Computed values

1. cubic Y2O3 (Ia-3), Ge on Y's site next to a vacancy of Y, charge -1, spin 1/2, on the Y site with 6 O at a mean 2.28 Å and the Y site with 6 O at a mean 2.28 Å, about C1 symmetry, nucleus: Y with 6 O at 2.20 to 2.49 Å, 2.21 Å from the atom with the most spin: hybrid DFT (HSE06) (remark: this charge is never the stable one; the isotropic part lacks core polarization) A_iso(⁸⁹Y) 8.65 MHz, ⁸⁹Y uniaxial hyperfine constant (A∥ − a_iso)/2 -0.11 MHz